Formula & Case & Functional & Remark & Bader partial charge q of the P reaction center in the transition state [e] & Bader partial charge q of the As reaction center in the transition state [e] \\
\hline
otherwise clean GaP(110) & reaction AsH2* + H* → AsH* + H2(g) (elimination from an adsorbed fragment; the group's H leaves with the other site's H) at two bonded surface atoms (Ga-AsH2 and P-H), 1.25 nm² cell & r²SCAN+rVV10 & charges from the smooth valence density & -0.76 & 0.25 \\